DFT results

formula & functional & remark & result \\
\hline
P-3m1 Pr2O2Se(01-11) with a Fm-3m Ag(100) overlayer & r2SCAN+rVV10 & this method failed a lab check: work of separation & work per unit area to separate the interface into two free surfaces 0.856 J m⁻² \\
Fm-3m KCl(100) with a Pnma BaH2(011) overlayer & r2SCAN+rVV10 & - & work per unit area to separate the interface into two free surfaces 0.364 J m⁻²; shortest interfacial contact distance 2.64 Å; interface dipole Δ 0.604 eV \\